DFT results

(10-14) rhombohedral NbNaN2 surface (R-3m, #166) by r2SCAN meta-GGA => surface energy 0.74 J/m²
rhombohedral NiSb2Te5 (R-3, #148) by r2SCAN+rVV10 => density 6.39 g/cm³, energy above competing phases 40 meV/atom, cohesive energy 3.01 eV/atom, states at Fermi level 0.33 per eV per atom